ordered SnS₁.₇₅Se₀.₂₅ [R3m, No. 160] by PET-MAD-S 1.6 (machine-learned potential) => elastic constant C44 25.17 GPa
YScAlN₃ [Imm2, No. 44], (001) biaxial strain, ε = +1.2% by r²SCAN => cell volume per atom 11.8 A^3/atom